Simulation summary

| crystal | space group | system | theory | remark | result |
|---|---|---|---|---|---|
| Mo-Al compound MoAl5 | P-62m | - | r2SCAN | doubtful: two programs disagree under PBEsol | λ_ep 0.497 |
| Ti-Mo-Cu compound Ti2MoCu | Fm-3m | - | r2SCAN | - | λ_ep 0.337; mean free path l_e of conduction electrons at room temperature 5.583 nm |
| calcium palladium silicide Ca2Pd2Si | Immm | same cell size and shape as La2Pd2Si | PBEsol | - | λ_ep 0.375; mean free path l_e of conduction electrons at room temperature 7.552 nm |
| hafnium niobium carbide HfNbC | Pmn21 | - | r2SCAN | doubtful | λ_ep 0.390; mean free path l_e of conduction electrons at room temperature 5.923 nm |